In-Ga-O in the amorphous phase (In:Ga at. ratio 1:1), O atom (bonded to 2 In and 1 Ga; 3.45 Å from the defect) at an O vacancy holding one H (charge -1; as H on metal; the missing O was bonded to 1 In and 2 Ga; nearest metals Ga at 2.0 Å, Ga at 2.2 Å, In at 2.3 Å, In at 2.8 Å and In at 3.5 Å)
functional: r²SCAN
remark: such values missed their lab check; a learned potential made the glass; metals trap two of the electrons, and in HSE06 such forms are almost never as stable as charge +1; includes a lasting rearrangement of the glass
¹⁷O quadrupole coupling C_Q (eQV_zz/h): -4.42 MHz
EFG asymmetry parameter η: 0.76

amorphous SiO2 surface carrying 4.1 × 10¹⁴ OH/cm², band of the bend of OH bonded to Si (the highest in wavenumber of 3 such; one mode per cell) at the reacting site before the step O-H* + O-Hf(OH)3* → (O)2Hf(OH)2* + H2O (earlier: HfCl4 binds at O-H and loses Cl as HCl, then H2O replaces the grafted group's Cl with OH, releasing HCl (three times)), cell area 1.5 nm²
functional: rev-vdW-DF2
remark: such values missed their lab check in r2SCAN+rVV10; one small patch, and a learned potential made the glass
harmonic wavenumber: 1112 1/cm

In2S3 bilayer of the α-In2Se3 type, fourfold side down over fourfold side up, going from AcBbA BcCaB to AcBbA CaAbC stacking by sliding, 4 GPa pressure applied perpendicular to the layers, first letter is the lowest site, anion sites in capitals
functional: r2SCAN+rVV10
remark: not checked against measurements
size of the electrostatic potential jump across an isolated α-In2Se3-type In2S3 layer strained to this lattice: 1.64 V

clean Si(001)-(2×1) surface, band of the wag of GeH2 bonded to Ge (mixed with the rock of GeH2 bonded to Ge; the lower in wavenumber of 2 such; one mode per cell) at the reacting site after the step Ge2H6(g) → Ge2H5* + H* (at the two atoms of one dimer (bare Ge and bare Ge)), cell area 2.4 nm²
functional: r2SCAN+rVV10
remark: the product may have lower forms
contrib. of named motion to band: 45 %

rs-GaN with 8.33 cation% Li and 16.7 cation% Ti, relaxed lattice parameters and positions (zero stress), one Ga36Ti8Li4N48 SQS, no configurational averaging
functional: HSE06 on r2SCAN+rVV10 geometries
remark: the same calculation in r2SCAN+rVV10 missed its lab check
relative energy with respect to the wurtzite phase: 567.2 meV per formula unit

reaction SiH3N(CH3)2* → N(CH3)2* + SiH3* on Si-terminated IrSi(011) (axes b < a < c) precovered with 7.6 Si per nm², surface cell area 1.57 nm²
functional: RPBE//rev-vdW-DF2
energy barrier for the surface reaction from the adsorbed initial state: 0.33 eV
saddle-point energy with respect to the gaseous reactant: 0.39 eV

2H-MoSe2, Pd on the Mo site
functional: DD-RSH-CAM
remark: less sure for a partly filled d or f shell
ε(+1/0) − E_v: 0.14 eV
E_c − ε(+1/0): 1.24 eV
ε(0/-1) − E_v: 0.66 eV
E_c − ε(0/-1): 0.72 eV

hafnon (HfSiO4), Si–Si defect pair (Si_Hf–Si_Hf), charge +3, spin 3/2, about C1 symmetry, nucleus: Si with 4 O at 1.60 to 1.70 Å, 1.7 Å from the atom with the most spin
functional: r2SCAN on HSE06 geometries
remark: the isotropic part lacks core polarization
isotropic ²⁹Si hyperfine parameter A_iso: 11.6 MHz
anisotropic part b of the silicon-29 hyperfine interaction (where A∥ = a + 2b): -0.32 MHz

reaction Pt(CH3)3(Cp)* → Pt(CH3)3* + (Cp)* on Si-terminated PtSi(011) (axes b < a < c) precovered with 17.7 Pt per nm², surface cell area 1.58 nm²
functional: harmonic transition-state theory on optB88-vdW//rev-vdW-DF2
remark: the same calculation in rev-vdW-DF2 missed its lab check on clean surfaces' barriers; an adsorbed state may be short-lived; the barrier may be far too high, as the path may not begin at the reactant's lowest pose; the surface itself rearranges; may be too fast, as any rise to the separated fragments isn't counted
log10 k_fwd (s⁻¹) at 200 °C: 7.0
log10 k_fwd (s⁻¹) at 300 °C: 7.8
log10 k_fwd (s⁻¹) at 400 °C: 8.5

adsorbate-free Ru(0001), N atom (in C8H20N2Si; bonded to H, C and Si, and to Ru of the surface) of reacted SiH2(NHtBu)2 (split into C8H21N2Si (on Ru) and H (on Ru)), surface concentration Γ = 0.63 nm⁻²
functional: RPBE ΔSCF on r2SCAN+rVV10 geometries
remark: not checked against measurements; other products may be lower
core-level N 1s binding-energy shift (relative to N bonded to H, C and Si in gaseous SiH2(NHtBu)2, after adding the adsorbate-free surface's work function): -0.11 eV

the reaction AlH(CH3)2* → Al(CH3)2* + H* on Al/Cu-terminated η2-CuAl(001) (axes b < c < a)
functional: RPBE//rev-vdW-DF2
remark: this method puts whole depositions too far uphill
energy change of the surface reaction, each species adsorbed on its own: 0.26 eV

reaction NiCp(NO)* → Ni(cyclo[CCHCHCHCH])(NO)* + H* on Ni-terminated δ-Ni2Si(100) (axes b < a < c)
functional: harmonic transition-state theory on optB88-vdW//rev-vdW-DF2
remark: the same calculation in rev-vdW-DF2 missed its lab check on barriers; an adsorbate's ring lies on the surface, and has nearly left its metal
log10 k_fwd (s⁻¹) at 200 °C: 2.6
log10 k_fwd (s⁻¹) at 300 °C: 4.5
log10 k_fwd (s⁻¹) at 400 °C: 5.9
log10 k_b (s⁻¹ per site, unit coverages) at 300 °C: 10.3

bare Co(0001), reacted CF2 (split into CF (on Co) and F (on Co)), coverage 1.19 per nm²
functional: r2SCAN on r2SCAN+rVV10 geometries
remark: other products may be lower
post-adsorption work function φ: 5.28 eV

reaction Rh(C2H4)2(acac)* → Rh(CH3C(O)CHC(CH2)O)(C2H4)2* + H* on Rh(211) precovered with 7.9 O per nm², 1.78 nm² cell, acac: acetylacetonate
functional: harmonic transition-state theory on optB88-vdW//rev-vdW-DF2
remark: the same calculation in rev-vdW-DF2 missed its lab check on clean surfaces' barriers; the surface itself rearranges; any barrier to entering the layer is left out; may be too fast, as any rise to the separated fragments isn't counted
log10 of the reactive sticking probability at 300 °C, assuming no blocking by the layer: -3.5

B–O bond cleavage in BF2-OSi(OH)3 (a borosilicate glass cluster model) by H2PO4⁻ in aqueous solution, 3 additional explicit water molecules, 1 M etchant, associative mechanism
functional: B3LYP-D4/C-PCM
remark: this method missed its lab check; rough, as its top isn't a saddle
Gibbs free energy rise ΔG (25 °C, between the two barrier-defining points of ωB97M-V): 78.7 kJ/mol

diamond(111), with one H on each top C atom, gain peak (mostly the antisymmetric C-H stretch of CH3 bonded to N; the lower in wavenumber of 2 such) in the infrared difference spectrum (after less before, reacting groups only, field normal to the surface, 20 cm-1 line width) of the step C-H* + Hf(NMe2)4 → C-Hf(NMe2)3* + HNMe2, 0.9 nm² cell
functional: r2SCAN+rVV10
remark: the product may have lower forms
harmonic wavenumber: 2967 1/cm

otherwise H-covered 3C-SiC(001)-2×1, reaction SiF4(g) → SiF3* + F* (dissociative adsorption) at the two atoms of one dimer (bare Si and bare Si), 1.52 nm² surface cell
functional: r2SCAN+rVV10
remark: this method missed its lab check on barriers
E_a from the adsorbed state: 0.11 eV
transition state energy with respect to the isolated reactants: -0.21 eV
reverse activation energy: 2.63 eV
overall reaction barrier, maximum energy rise from any state to a subsequent state: 0.11 eV

In-Ga-O in the amorphous phase (In:Ga at. ratio 1:5), O atom (of a hydroxyl; neighbours Ga at 1.87 Å (which has 4 O), In at 2.19 Å (5 O); H at 0.999 Å; 1.0 Å from the defect) at interstitial H (charge +1; as a hydroxyl; nearest metals Ga at 2.4 Å, In at 2.6 Å, Ga at 2.7 Å, Ga at 2.9 Å and Ga at 3.0 Å)
functional: LAK ΔSCF on r2SCAN geometries
remark: a learned potential made the glass; without the cell's charged background, about 0.2 eV higher per unit of positive charge
oxygen 1s core-level binding energy minus its mean value in the film without defects: 1.37 eV

Si–P rupture in SiF3–PH2 by OH⁻ in aqueous medium (cluster model, Si:P), 3 additional explicit water molecules, 1 M etchant, associative mechanism
functional: ωB97M-V/C-PCM//B3LYP-D4
remark: this method missed its lab check; no saddle was found, so a constrained structure stands in for it
ΔG‡(TS1) vs. separated reactants (Si–O formation + H transfer, 25 °C): 40.3 kJ/mol

O vacancy with added NH near the interface of SiO2 on Si0.75Ge0.25(001) strained to Si, depth in Si0.75Ge0.25 = 0.3 Å, relative to interface 1
functional: HSE06
remark: one site in one model; not checked against measurements
free-radical NH binding energy (positive for binding), total charge 0 unchanged: 6.05 eV
binding energy relative to the gas-phase NH radical (positive when bound), Fermi energy at the VBM of Si0.75Ge0.25: 6.05 eV
NH binding energy vs. the free radical, positive when bound, E_F at Si0.75Ge0.25 mid-gap: 6.05 eV
NH removal energy to a free NH radical with E_F at the Si0.75Ge0.25 conduction-band minimum: 6.05 eV

W2C [P-31m], In on the C site, lowest of the nonequivalent sites, elemental-reference or zero-vacancy-energy bounds for the rich limits, equilibrium with other compounds disregarded
functional: optB86b-vdW on r2SCAN geometries
remark: not checked against measurements
dissolution energy of In from bulk In (W-rich): 7.18 eV
dissolution energy of In from bulk In (C-rich): 7.34 eV

bare β-Ga2O3(010), etch step *Ga + *OH + HBr(g) → *Ga-Br + H2O(g) (HBr turning OH into H2O; once the site has reacted with 1 HBr), 1.37 nm² cell
functional: r2SCAN+rVV10
remark: not checked against measurements; the surface is metastable, as it has a lower form
energy of adsorption before reaction (negative = favourable): -0.70 eV
net energy change from isolated reactants to isolated products: -0.09 eV
ΔE_rxn from isolated reactants to adsorbed products (before desorption): -1.47 eV

GaAs(100)-(2×2), ending in As-S pairs, recoil ejection of As from the surface, kick along the outward normal to the As atom, which has 2 As-Ga and 1 As-S bonds to the surface and is outermost, 1.28 nm² cell at 0 K
functional: r2SCAN molecular dynamics
remark: not checked against measurements
estimated residual outward kinetic energy of As after escape, for a recoil energy of 6.679 eV: 0.13 eV
estimated residual outward kinetic energy of As after escape, for a recoil energy of 6.915 eV: 0.73 eV

amorphous Al2O3 on (-201) β-Ga2O3, O atom (bonded to 2 Al at 1.82 to 1.90 Å and 2 Ga at 2.17 to 2.20 Å; 5.0 Å from the defect's centre; 1.2 Å into the amorphous Al2O3 from the interface) at interstitial H (charge +1; 0.5 Å into the amorphous Al2O3 from the interface) in a stack
functional: HSE06 ΔSCF
remark: atoms' shifts narrowly missed their lab check; one small model of the interface; the glass has partly ordered
E_B(O 1s, with defect) − E_B(O 1s, same atom without defect): 0.25 eV

amorphous In-Zn oxide (In:Zn = 5:1), O atom (bonded to 3 In and 1 Zn; 3.97 Å from the defect) at an O vacancy holding one H (charge +1; as H on metal; the missing O was bonded to 4 In; nearest metals In at 2.1 Å, In at 2.2 Å, In at 2.2 Å, In at 2.4 Å and In at 3.8 Å)
functional: HSE06 on r2SCAN geometries
remark: such values missed their lab check; a learned potential made the glass; includes a lasting rearrangement of the glass
¹⁷O quadrupole coupling C_Q (eQV_zz/h): 3.04 MHz

atomic H adsorbed on Ni/Si-terminated NiSi(111) precovered with 1.3 iPr-amd per nm², 1.54 nm² cell, iPr-amd: N,N'-diisopropylacetamidinate
functional: r2SCAN+rVV10//rev-vdW-DF2
remark: the same calculation in rev-vdW-DF2 missed its lab check on clean surfaces; the clean surface's cell may differ in width
shift in adsorption energy vs. the clean surface (positive if weaker): 0.03 eV

breaking of the Hf-O bond in a cluster model of HfO2, Hf(OH)F2-OHf(OH)3, on reaction with HCl in the aqueous phase, 3 more waters included explicitly, 1 mol dm⁻³ etchant with its components already associated, metal first takes up the new ligand
functional: PBE0-D3(BJ)/SMD//B3LYP-D4
remark: this method missed its lab check; the change with temperature is unreliable; the metal has fewer neighbors than in many solids, so may react far more easily than its film; the metal may hold too few waters; ωB97M-V's barriers on metals are below measured ones; forms with a further bridge, which can be much lower, were left out
log10 of the per-bond transition state theory rate in s⁻¹ at 80 °C with 1 M preformed etchant complex: 3.8

Zn4SeS3 [P-43m], Ru on the Zn site, chemically ordered alloy, growth conditions giving the lowest formation energy, Δμ(Ru) = 0 eV, Δμ(Zn) = -0.91 eV with respect to elemental Ru and Zn
functional: r2SCAN with HSE06 band edges
remark: an unsure finite-size correction; not checked against measurements
E_form at the VBM (q = +3): 1.18 eV

an extra Ta atom in amorphous Si3N4, mean over cells' lowest sites
functional: HSE06 on r2SCAN geometries
remark: not checked against measurements; a learned potential made the glass; the guest binds to a flaw of the glass in some cells; charge or spin leaves the guest in some cells
ε(+1/0) − E_v: 2.47 eV

In-Ga-O in the amorphous phase (In:Ga at. ratio 3:1), Ga atom (bonded to 5 O; 2.77 Å from the defect) at an O vacancy holding one H (charge -1; as H on metal; the missing O was bonded to 3 In and 1 Ga; nearest metals Ga at 1.7 Å, In at 1.9 Å, In at 2.4 Å, In at 2.5 Å and In at 3.6 Å)
functional: HSE06 on r2SCAN geometries
remark: such values missed their lab check; a learned potential made the glass; it may ionize in a larger cell; metals trap two of the electrons, and in HSE06 such forms are almost never as stable as charge +1
⁷¹Ga C_Q: 6.2 MHz

second transition state in the aqueous cleavage of the Ge-Si bond of GeH2-Si on an edge of a ten-atom cage cut from silicon and capped with H, as on a (100) face, with Si elsewhere (a cluster model of SiGe) by water, 3 further explicit waters, in pure water, direct path with no adduct; at this point: H transfer
functional: B3LYP-D4/C-PCM
Ge–Si distance to the leaving group: 4.386 Å
modulus of the imaginary frequency ω_i: 742 1/cm

decomposition of surface-bound TaF5 to surface-bound TaF4 and F on Si-terminated TaSi2(10-12) bearing an F precoverage of 15.7 per nm², surface cell area 1.53 nm²
functional: optB88-vdW//rev-vdW-DF2
remark: the same calculation in rev-vdW-DF2 missed its lab check on clean surfaces' barriers; the layer has a lower arrangement that the search missed; the surface itself rearranges; counts from the reactant's rearranged layer; the search may have missed a lower arrangement of the layer; may include a further rebuilding of the surface
change in apparent activation energy relative to the clean surface, both measured from the gas phase: 0.11 eV